DFT results

Q: What does harmonic transition-state theory on RPBE//rev-vdW-DF2 give for *CH₂NH → *CH₂N + *H on the Al/Rh-terminated RhAl(110) facet?
A: The log10 of the forward rate constant in s⁻¹ (200 °C) is 5.2, the log10 of the forward rate constant in s⁻¹ (300 °C) is 6.6, the log10 of the forward rate constant in s⁻¹ (400 °C) is 7.7, the log10 of the backward rate constant in s⁻¹ (300 °C, per site at unit coverages) is 2.7 and the log10 of the reaction probability per collision from the gas (300 °C) is -6.9.

Q: What does optB88-vdW//r²SCAN+rVV10 give for the reaction Ge2H6 → GeH2(GeH3)* + H* (opening one of the surface's Si-O bonds) on dehydrated amorphous SiO₂ with 1.4 free OH groups per nm² and strained, exposed Si atoms (lateral cell area: 1.45 nm²) (remark: r2SCAN+rVV10 missed its lab check on barriers; one patch of a glass that a learned potential made; the slab has a lower form)?
A: The activation barrier (from the adsorbed state) is 0.59 eV and the transition-state energy (relative to the separated reactants) is -0.09 eV.

Task: estimate the scalar-relativistic r²SCAN result for an isolated neutral V–As atom pair (most stable electronic state found, plus sign indicates excess positive charge on the As side).
Answer: dipole moment (2 Å apart) -3.83 D

Task: estimate the harmonic transition-state theory on optB88-vdW//rev-vdW-DF2 result for the reaction TiF₄* + SiI₃* → TiF₃* + SiFI₃* on the Si-terminated C54-TiSi₂(111) surface (remark: the same calculation in rev-vdW-DF2 missed its lab check on barriers; DFT didn't follow the whole path; further bonds break past the saddle).
Answer: log10 of the forward rate constant in s⁻¹ (200 °C, per site at unit coverages) 3.5, log10 of the forward rate constant in s⁻¹ (300 °C, per site at unit coverages) 4.9, log10 of the forward rate constant in s⁻¹ (400 °C, per site at unit coverages) 5.9 and log10 of the backward rate constant in s⁻¹ (300 °C, per site at unit coverages) 10.2

Q: What does ωB97M-V//ωB97X-D3(BJ) give for gaseous SeCl3⁻ (anion of: selenium trichloride)?
A: The ground-state spin multiplicity is 1.

Q: What does ωB97M-V/SMD//B3LYP-D4 give for the first transition state in the aqueous cleavage of the Si-N bond of Si(NH2)2(OH)-NHSiH3 (a cluster model of silicon nitride) by acid hydrolysis with H3O⁺ (no further explicit waters, etchant at 1 mol/L, associative path; at this point: Si-O forms and H transfer)?
A: The Si-N Wiberg bond order (bond to the leaving group) is 0.83, the intrinsic atomic orbital charge on the central Si is 1.81 e, the intrinsic atomic orbital charge on the leaving N is -1.18 e and the Si-O Wiberg bond order (forming bond) is 0.37.

Task: estimate the rev-vdW-DF2 result for the reaction Mo(C6H6)2* + O* → Mo(cyclo[CCHCHCHCHCH])(C6H6)* + OH* on Mo(110) (remark: this method puts whole depositions too far uphill).
Answer: reaction energy (each species adsorbed separately) -2.47 eV

Q: What does GGA-PBEsol give for perovskite SrTiO₃ (1 V_Sr + 2 H_i, 4-f.u. supercell) (most stable configuration found, fully relaxed cell, monoclinic Cm, pseudocubic a ≤ b ≤ c, monodomain, constant strain, T = 0 K) (remark: the same calculation in r2SCAN+rVV10 missed its lab check; functionals disagree over twofold along one direction; the cell is polar, so this may be a frozen ferroelectric's response; omits the quantum motion that keeps real SrTiO3 non-polar)?
A: The lowest principal static permittivity is 29.4, the middle principal static permittivity is 33.5 and the highest principal static permittivity is 92.1.

Q: What does r²SCAN+rVV10 give for a fully strained (unrelaxed in-plane) epitaxial Ti layer on Al(111) (3-ML overlayer)?
A: The work function is 4.23 eV, the shortest distance from the first layer to substrate Al is 2.81 Å, the magnitude of the top layer's Hirshfeld spin moment per atom is 1.31 μB and the top layer's d-band centre relative to the Fermi level is 1.27 eV.

Q: What does r²SCAN-D4//ωB97X-D3(BJ) give for the gas-phase ligand exchange Ir(acac)(CO)2 + AlI3 → IrI(CO)2 + Al(acac)I2 (acac: acetylacetonate) (remark: not checked against measurements)?
A: The reaction enthalpy at 298 K is -73.3 kJ/mol.

Task: estimate the r²SCAN result for Sn on a lattice site (Sn_Rh) in fcc Rh (remark: the same calculation in PBEsol missed its lab check).
Answer: relaxation volume 5.4 Å³, slope of the formation energy with tensile biaxial strain in the (111) plane -139 meV/% and slope of the formation energy with tensile strain under uniaxial stress along [100] -37 meV/%

Task: estimate the r²SCAN ΔSCF on r²SCAN+rVV10 geometries result for an N atom (bonded to 2 Ru and Al of the surface) of reacted NO (split into N (on Al and Ru) and O (on Al and Ru)) on bare RuAl(110) (coverage 1.00 per nm²) (remark: not checked against measurements; other products may be lower).
Answer: core-level N 1s binding-energy shift (relative to N bonded to 3 H in gaseous NH3, after adding the adsorbate-free surface's work function) -3.90 eV, initial-state part of the N 1s shift (relative to N bonded to 3 H in gaseous NH3, after adding the adsorbate-free surface's work function) 2.10 eV and final-state (screening) part of the N 1s shift (relative to N bonded to 3 H in gaseous NH3, after adding the adsorbate-free surface's work function) -6.00 eV

Task: estimate the harmonic transition-state theory on r²SCAN+rVV10//rev-vdW-DF2 result for the reaction Ru(chd)(CO)3* → Ru(cyclo[CH2CHCHCHCHCH])(CO)3* + H* on Ru(0001) precovered with 10.1 H per nm² (1.59 nm² cell, chd: 1,3-cyclohexadiene) (remark: the same calculation in rev-vdW-DF2 missed its lab check on clean surfaces' barriers; the search may have missed a lower arrangement of the layer; may be too fast, as any rise to the separated fragments isn't counted).
Answer: log10 of the forward rate constant in s⁻¹ (200 °C) 6.5, log10 of the forward rate constant in s⁻¹ (300 °C) 7.8, log10 of the forward rate constant in s⁻¹ (400 °C) 8.8 and log10 of the reaction probability per collision from the gas (300 °C, if the layer doesn't block it) 0.0

Task: estimate the LC-ωPBE-D3(BJ)/SMD//B3LYP-D4 with no outer waters result for [Ga(H₂O)₆]³⁺(aq) + C₇H₆N₂(aq) ⇌ [Ga(C₇H₆N₂)(H₂O)₅]³⁺(aq) + H₂O (ligand, in any protonation state: benzimidazole) (remark: the same calculation in ωB97M-V/SMD missed its lab check; the method's mean absolute error on like measurements is 8.8 log units).
Answer: log10 of the binding constant at 25 °C 6.6

Task: estimate the PBEsol on HSE06 geometries result for interstitial C (charge +2; 1.9 Å into the amorphous SiO2 from the interface at the C face (000-1) of 4H-SiC; nearest its centre are C at 0.0 Å, O at 1.3 Å and O at 1.3 Å) in a stack of 4H-SiC/SiO₂ heterostructure formed on the polar faces (remark: atoms' shifts narrowly missed their lab check; one small model of the interface).
Answer: initial-state O 1s binding-energy shift caused by the defect (one atom 2.8 Å from the defect's centre) 1.53 eV, initial-state C 1s binding-energy shift caused by the defect (one atom 2.9 Å from the defect's centre) 1.88 eV, initial-state C 1s binding-energy shift caused by the defect (one atom 3.0 Å from the defect's centre) 1.13 eV, initial-state Si 2p binding-energy shift caused by the defect (one atom 3.3 Å from the defect's centre) 1.29 eV, initial-state C 1s binding-energy shift caused by the defect (one atom 3.5 Å from the defect's centre) 1.34 eV and initial-state O 1s binding-energy shift caused by the defect (one atom 3.5 Å from the defect's centre, the lower in value of 2 sorts there) 1.30 eV

Q: What does HSE give for Al on Sn's site next to a vacancy of O in rutile SnO2 (P42/mnm) (charge +2, spin 1/2, about Cs symmetry, nucleus: O with 1 Al at 1.91 Å and 2 Sn at 2.12 to 2.13 Å, 2.63 Å from the atom with the most spin, mean of 2 alike)?
A: The isotropic ¹⁷O hyperfine coupling a is -9.46 MHz, the axial ¹⁷O hyperfine coupling b (A∥ = a + 2b) is -9.29 MHz, the quadrupole coupling eQVzz/h of ¹⁷O is 5.71 MHz, the field-gradient asymmetry η is 0.10, the net spin on the atom (in its Voronoi cell) is 0.052 electrons and the net s spin on the atom (in its PAW sphere) is 0.002 electrons.

Task: estimate the r²SCAN with semicore states result for an In atom (bonded to 5 O at 2.06 to 2.38 Å) in amorphous 4:2:3 indium-gallium-zinc oxide (pristine structure from quench run 4) (remark: such values missed their lab check, which had only other elements; a learned potential made the glass).
Answer: quadrupole coupling C_Q of ¹¹⁵In 95 MHz

Q: What does transition-state theory on r²SCAN+rVV10 give for the reaction Si-N + NH3 → Si-NH2 + H-N of one molecule with one Si-N bond in Si₃N₄ in the amorphous state (representative scissile bond of 1.84 Å, attacked Si center 4-fold coordinated by N, departing N 3-fold by Si, angled 102° and 118° from that bond) (remark: not checked against measurements; a learned potential made the glass; other bonds change too; the highest of 2 saddles; the molecule is no longer intact at the start; a higher saddle may lie on the way; no tunnelling or back reaction)?
A: The log10 of the prefactor in s⁻¹ (including the zero-point term, 25 °C) is 15.2, the log10 of the rate constant in s⁻¹ (once the molecule is beside the bond, 400 °C) is 10.4, the log10 of the prefactor in s⁻¹ (including the zero-point term, 400 °C) is 14.2, the log10 of the rate constant in s⁻¹ (once the molecule is beside the bond, 900 °C) is 11.7 and the log10 of the prefactor in s⁻¹ (including the zero-point term, 900 °C) is 13.9.

Q: What does PBEsol on rescaled r²SCAN geometries give for a free-standing 0.43 nm diameter [100] nanowire of NiSi2 (Fm-3m) (6 atoms per repeat, as Ni2Si4, 300 K, current along the wire) (remark: not checked against measurements; partly reconstructed from the ideal cut; gapped, so only thermal carriers conduct and the value is very unsure)?
A: The ballistic conductance is 0.0987 G₀, the ballistic conductance per cross-sectional area is 0.0526 ×10¹⁵ S/m², the ratio to the bulk's ballistic conductance per area is 0.0953 and the ratio to the bulk's conductivity (at the same constant relaxation time) is 0.0316.

Task: estimate the GGA-PBEsol result for Pca2₁ ZrO₂ with Y on 6.25% and Ta on 6.25% of the cation sites (cell and ions relaxed to zero stress, single Zr₂₈Y₂Ta₂O₆₄ SQS cell) (remark: not checked against measurements).
Answer: Hill bulk modulus 204 GPa and Hill shear modulus 101 GPa

Q: What does LAK on r²SCAN geometries give for an O atom (bonded to 4 Ga; 2.50 Å from the defect) at interstitial H (charge +1; as a hydroxyl; nearest metals Ga at 2.4 Å, Ga at 2.6 Å, In at 2.6 Å, Ga at 2.8 Å and Ga at 2.9 Å) in amorphous 1:4:1 indium-gallium-zinc oxide (remark: such values missed their lab check; a learned potential made the glass; includes a lasting rearrangement of the glass; the sign means little, as η is near 1)?
A: The quadrupole coupling C_Q of ¹⁷O is -3.32 MHz.

Task: estimate the r²SCAN result for wurtzite-type AlN doped with hafnium on 8.33% of the cation sites and carbon on 8.33% of the anion sites (unstressed single-domain crystal, disorder represented by a single Al₄₄Hf₄C₄N₄₄ quasirandom cell) (remark: not checked against measurements).
Answer: elastic constant C11 377 GPa, elastic constant C12 150 GPa, elastic constant C13 108 GPa, elastic constant C33 339 GPa and elastic constant C44 124 GPa

Q: What does HSE06 on r²SCAN geometries give for a Ga atom (bonded to 5 O; 3.95 Å from the defect) at an O vacancy (charge +2; the missing O was bonded to 1 Ga and 2 Zn; nearest metals Zn at 2.2 Å, Ga at 2.5 Å, Zn at 2.8 Å, Ga at 3.1 Å and Ga at 3.5 Å) in InGaZnO₄ in the amorphous state (remark: such values missed their lab check; a learned potential made the glass)?
A: The quadrupole coupling C_Q of ⁷¹Ga is 25.1 MHz.

Task: estimate the GGA-PBEsol result for the band of the O-H stretch of OH bonded to three Hf (one mode per cell) at the reacting site after the step O-H* + HfCl4 → O-HfCl3* + HCl on hydroxylated monoclinic HfO₂(001) slab carrying 7.6 bridging OH groups per square nanometer (lateral cell size 1.1 nm²) (remark: such values missed their lab check in r2SCAN+rVV10; the product may have lower forms).
Answer: harmonic wavenumber 3585 cm-1